First-principles data

At the PBEsol on HSE06 geometries level, the (Sc_{Ga}–V_{N}) defect complex in alpha-GaN (charge -1, spin 1, about Cs symmetry, nucleus: Ga with 4 N at 1.94 to 1.95 Å, 5.08 Å from the atom with the most spin) (remark: the ground state is unsure; the isotropic part lacks core polarization) shows a ⁶⁹Ga isotropic hyperfine coupling of 45.5 MHz and a Ga-69 dipolar hyperfine constant A_dip (A∥ = A_iso + 2A_dip) of 2.46 MHz. At the DD-PBE0 on HSE06 geometries level, the (Zn_{Ga}–Liᵢ) defect complex in monoclinic Ga₂O₃ (charge +1, spin 1/2, on the Ga site with 4 O at a mean 1.84 Å, about C1 symmetry, nucleus: Ga with 4 O at 1.82 to 1.89 Å, 3.24 Å from the atom with the most spin) (remark: the isotropic part lacks core polarization) shows a ⁶⁹Ga isotropic hyperfine coupling of -34.9 MHz and a Ga-69 dipolar hyperfine constant A_dip (A∥ = A_iso + 2A_dip) of -0.49 MHz.